Computed values

crystal & symmetry & method & volume [Å³ per atom] \\
\hline
Cs2RaZn3F12 & R-3m & r2SCAN meta-GGA & 17 \\